Rh(acac)(CO)<sub>2</sub>* → Rh(CO)<sub>2</sub>* + acac* step on Rh(211) with 7.3 CO per 100 Å² preadsorbed, 1.78 nm² cell, acac: acetylacetonate / RPBE//rev-vdW-DF2 / energy of the activated complex relative to the reactant in the gas phase 1.77 eV
reaction Ru(CH2CHCH2)2(cod)* → Ru(CH2CHCH2)(cod)* + CH2CHCH2* on Ru(0001) precovered with 7.5 NH per nm², 1.59 nm² cell, cod: 1,5-cyclooctadiene / RPBE//rev-vdW-DF2 (remark: the layer has a lower arrangement that the search missed) / energy of the activated complex relative to the reactant in the gas phase 2.18 eV